Computed values

optB88-vdW//r2SCAN+rVV10 run on bare (100) face of TiN, bis(ethylcyclopentadienyl)ruthenium adsorbed on a full inhibitor layer of isopropanol (bound by iPrOH → C3H7O* + ½ H2; 5.0 per nm²), less one molecule per cell,, slab cell with a surface area of 1.78 nm² (remark: not checked against measurements) finished: molecular adsorption energy, E(surface + molecule) − E(surface) − E(molecule) = -0.98 eV
ωB97X-D3(BJ) run on MoBr₄ + H → MoBr₃ + HBr abstraction transition state in the gas phase, quartet path finished: d(Mo–Br) of the breaking bond = 2.42 Å, bond order (Mayer) of the Mo–Br bond undergoing cleavage = 1.01, length of the forming H–Br bond = 1.95 Å, Mayer bond order (MBO) of the H–Br bond being formed = 0.24